Simulation summary

chalcopyrite zinc tin diarsenide (space group #122) / r²SCAN+rVV10 / magnetic moment: 0.0 μB per atom
Ti<sub>4</sub>BeB<sub>2</sub> (space group #14) / r2SCAN / magnetic moment: 0.0 μB per atom
Ru<sub>3</sub>Te<sub>5</sub> (space group #8) / r²SCAN+rVV10 / magnetic moment: 0.0 μB per atom
FeN (space group P42/mmc) / r2SCAN / magnetic moment: 0.0 μB per atom